We ran r²SCAN+U on monoclinic Zn₃Mn₃O₈ [C2/m, No. 12] and found that its Nv at 300 K is 3.7e+19 cm⁻³, its spacing between the uppermost valence band and the next one of like spin is 0.08 eV and its energy offset to the valence-band maximum of the other spin channel is 1.35 eV.